formula	symmetry	case	functional	result
Li6O(AsO4)Cl	F-43m	(211) face	r2SCAN	surface energy 0.74 J/m²
ZrTeO5	P2_1/c	point defect V_O^{0}	r2SCAN	change of the net moment by a vacancy 0.00 μB
La2CeYTi2O10	Pm	-	HSE06	theoretical band gap 2.80 eV
GdAg16Al7B8O32	I-4	-	HSE06	theoretical band gap 1.80 eV
BaV4C4	Cmmm	-	r2SCAN	density 5.06 g/cm³; cohesive energy 6.02 eV/atom; states at Fermi level 0.326 per eV per atom
Hf5Cd2B8	P-3m1	-	r2SCAN	bulk modulus 175 GPa
MnCo3B2	Fmm2	-	r2SCAN	volume 8.9 Å³ per atom
LiAlGe2N4	Pc	-	r2SCAN	density 4.54 g/cm³; energy above competing phases -13 meV/atom; cohesive energy 4.77 eV/atom